Calculated properties

## YPtSn [P4/nmm]
r²SCAN results
calculated density: 9.87 g cm⁻³
energy above the convex hull of competing phases: 233 meV atom⁻¹
cohesive energy of the solid: 5.30 eV per atom
density of states at the Fermi level: 0.33 per eV per atom

## Th(PO4)I [P21/c]
r²SCAN+rVV10 results
calculated density: 5.53 g cm⁻³

## Ta2WC [P63/mmc]
GGA-PBE results
calculated density: 15.80 g cm⁻³
energy above the convex hull of competing phases: 255 meV atom⁻¹
cohesive energy of the solid: 8.34 eV per atom
density of states at the Fermi level: 0.67 per eV per atom

## Rh3Te8 [R-3]
GGA-PBE results
calculated density: 7.98 g cm⁻³
energy above the convex hull of competing phases: -8 meV atom⁻¹
cohesive energy of the solid: 3.67 eV per atom
density of states at the Fermi level: 0.32 per eV per atom